DFT results

tetragonal molybdenum iron boride (Mo4FeB3) (I4/mcm), (0 0 1)-oriented surface by DFT (r2SCAN) => meta-GGA (r2SCAN) adsorption energy for *H -0.87 eV, ΔE_ads(OH) at the r²SCAN level -1.65 eV, E_ads(H) − E_ads(OH) (r²SCAN) 0.78 eV
tetragonal zirconium niobium germanide (Zr2NbGe2) (P4/mbm), (2 1 1)-oriented surface by DFT (r2SCAN) => meta-GGA (r2SCAN) adsorption energy for *H -1.46 eV, ΔE_ads(OH) at the r²SCAN level -2.608 eV, E_ads(H) − E_ads(OH) (r²SCAN) 1.14 eV
monoclinic V-Al compound V5Al2 (1 1 2) surface (C2/m) by DFT (r2SCAN) => meta-GGA (r2SCAN) adsorption energy for *H -1.18 eV, meta-GGA (r2SCAN) adsorption energy for *Cl -2.59 eV, hydrogen adsorption energy minus chlorine adsorption energy with the r2SCAN meta-GGA functional 1.41 eV
ericlaxmanite (Cu4O(AsO4)2), (0 1 0)-oriented surface by DFT (r2SCAN) => meta-GGA (r2SCAN) adsorption energy for *H -0.37 eV
orthorhombic strontium copper oxide (Sr2Cu3O5) (Cmmm), (1 1 1)-oriented surface by DFT (r2SCAN) => meta-GGA (r2SCAN) adsorption energy for *H -1.89 eV
monoclinic Mn-Pd compound Mn3Pd7 (5 1 0) surface (C2/m) by DFT (r2SCAN) => meta-GGA (r2SCAN) adsorption energy for *H -0.53 eV, meta-GGA (r2SCAN) adsorption energy for *S -1.487 eV, hydrogen adsorption energy minus sulfur adsorption energy with the r2SCAN meta-GGA functional 0.96 eV
hexagonal Pt-Pb compound PtPb (10-10) surface (P6_3/mmc) by DFT (r2SCAN) => meta-GGA (r2SCAN) adsorption energy for *H -0.38 eV, meta-GGA (r2SCAN) adsorption energy for *S -0.47 eV, hydrogen adsorption energy minus sulfur adsorption energy with the r2SCAN meta-GGA functional 0.09 eV
Ta6NbW3 (P4/mmm), slab: large by DFT (r2SCAN) => meta-GGA (r2SCAN) adsorption energy for *H -0.96 eV
tetragonal samarium palladium germanide (SmPd2Ge2) (I4/mmm), (1 0 3)-oriented surface by DFT (r2SCAN) => meta-GGA (r2SCAN) adsorption energy for *H -0.06 eV, ΔE_ads(CO) at the r²SCAN level -0.736 eV, E_ads(H) − E_ads(CO) (r²SCAN) 0.68 eV
NbRu2Pt (P4/mmm), (111) surface by DFT (r2SCAN) => meta-GGA (r2SCAN) adsorption energy for *H -0.99 eV, meta-GGA (r2SCAN) adsorption energy for *S -2.84 eV, hydrogen adsorption energy minus sulfur adsorption energy with the r2SCAN meta-GGA functional 1.85 eV
tetragonal Pt-Zn-Ga compound Pt4Zn3Ga (1 1 4) surface (I4/mmm), slab: large by DFT (r2SCAN) => meta-GGA (r2SCAN) adsorption energy for *H -0.39 eV, meta-GGA (r2SCAN) adsorption energy for *S -1.257 eV, hydrogen adsorption energy minus sulfur adsorption energy with the r2SCAN meta-GGA functional 0.87 eV
orthorhombic manganese cobalt phosphide (MnCoP2) (Pmc2_1), (1 1 0)-oriented surface by DFT (r2SCAN) => meta-GGA (r2SCAN) adsorption energy for *H -0.21 eV, ΔE_ads(CH3) at the r²SCAN level 0.26 eV, E_ads(H) − E_ads(CH3) (r²SCAN) -0.47 eV
orthorhombic Y-Fe-Al compound YFe5Al7 (0 1 0) surface (Imm2), slab: large by DFT (r2SCAN) => meta-GGA (r2SCAN) adsorption energy for *H -0.708 eV
orthorhombic manganese iron phosphide (MnFeP2) (Pmc2_1), (0 1 1)-oriented surface, slab: large by DFT (r2SCAN) => meta-GGA (r2SCAN) adsorption energy for *H -0.25 eV, meta-GGA (r2SCAN) adsorption energy for *O -0.21 eV, hydrogen adsorption energy minus oxygen adsorption energy with the r2SCAN meta-GGA functional -0.04 eV
Ba3Au8 (Immm), (114) surface by DFT (r2SCAN) => meta-GGA (r2SCAN) adsorption energy for *H 0.03 eV, meta-GGA (r2SCAN) adsorption energy for *O 0.35 eV, hydrogen adsorption energy minus oxygen adsorption energy with the r2SCAN meta-GGA functional -0.32 eV
HfZr4N4 (C2/m), (31-2) surface, slab: large by DFT (r2SCAN) => meta-GGA (r2SCAN) adsorption energy for *H -0.77 eV
FeSb2 (Pnnm), (101) surface by DFT (r2SCAN) => meta-GGA (r2SCAN) adsorption energy for *H 0.14 eV, meta-GGA (r2SCAN) adsorption energy for *N 1.29 eV, hydrogen adsorption energy minus nitrogen adsorption energy with the r2SCAN meta-GGA functional -1.155 eV
Nb5S4 (I4/m), (110) surface by DFT (r2SCAN) => meta-GGA (r2SCAN) adsorption energy for *H -0.14 eV
rhombohedral Ni-Rh-Cd compound NiRh3Cd2 (R-3m) by DFT (r2SCAN) (remark: −0.80 eV and −0.43 eV on other faces) => meta-GGA (r2SCAN) adsorption energy for *H -0.65 eV
trigonal Cr-Ga compound Cr5Ga (11-20) surface (P-3m1), slab: large by DFT (r2SCAN) => meta-GGA (r2SCAN) adsorption energy for *H -0.87 eV, ΔE_ads(OH) at the r²SCAN level -1.763 eV, E_ads(H) − E_ads(OH) (r²SCAN) 0.89 eV
monoclinic lithium molybdenum selenide (Li3Mo15Se19) (P2_1/m), (1 0 0)-oriented surface by DFT (r2SCAN) => meta-GGA (r2SCAN) adsorption energy for *H 0.13 eV
SrPdGe3 (I4mm), (100) surface by DFT (r2SCAN) => meta-GGA (r2SCAN) adsorption energy for *H -0.094 eV, ΔE_ads(CO) at the r²SCAN level -0.77 eV, E_ads(H) − E_ads(CO) (r²SCAN) 0.68 eV
Zr5Sn3O (P63/mcm) by DFT (r2SCAN) => meta-GGA (r2SCAN) adsorption energy for *H -1.22 eV
orthorhombic tantalum gallium carbide (Ta4Ga2C) (Pbam) by DFT (r2SCAN) => meta-GGA (r2SCAN) adsorption energy for *H -1.47 eV
hexagonal Y-Co-Ni compound YCoNi4 (0001) surface (P-6m2), slab: large by DFT (r2SCAN) => meta-GGA (r2SCAN) adsorption energy for *H -1.14 eV, meta-GGA (r2SCAN) adsorption energy for *O -1.50 eV, hydrogen adsorption energy minus oxygen adsorption energy with the r2SCAN meta-GGA functional 0.36 eV
Rh3Sn7 (Im-3m), (111) surface by DFT (r2SCAN) => meta-GGA (r2SCAN) adsorption energy for *H 0.038 eV, ΔE_ads(CO) at the r²SCAN level -1.52 eV, E_ads(H) − E_ads(CO) (r²SCAN) 1.56 eV
tetragonal Tb-Zn compound Tb3Zn2 (0 0 1) surface (I4/mmm) by DFT (r2SCAN) => meta-GGA (r2SCAN) adsorption energy for *H -0.80 eV, meta-GGA (r2SCAN) adsorption energy for *Cl -3.23 eV, hydrogen adsorption energy minus chlorine adsorption energy with the r2SCAN meta-GGA functional 2.44 eV
rhombohedral Hf4C3N (01-18) surface (R-3m) by DFT (r2SCAN) => meta-GGA (r2SCAN) adsorption energy for *H -0.275 eV
hexagonal Ti2SiN (10-10) surface (P6_3/mmc), slab: large by DFT (r2SCAN) => meta-GGA (r2SCAN) adsorption energy for *H -0.20 eV
Ti2Ga (P63/mmc), (11-20) surface by DFT (r2SCAN) => meta-GGA (r2SCAN) adsorption energy for *H -1.30 eV, meta-GGA (r2SCAN) adsorption energy for *S -3.39 eV, hydrogen adsorption energy minus sulfur adsorption energy with the r2SCAN meta-GGA functional 2.09 eV
δ′-Ti2N by DFT (r2SCAN) => meta-GGA (r2SCAN) adsorption energy for *H -0.86 eV
L10 TiGa (1 1 0) surface (P4/mmm) by DFT (r2SCAN) => meta-GGA (r2SCAN) adsorption energy for *H -0.32 eV, meta-GGA (r2SCAN) adsorption energy for *S -2.38 eV, hydrogen adsorption energy minus sulfur adsorption energy with the r2SCAN meta-GGA functional 2.06 eV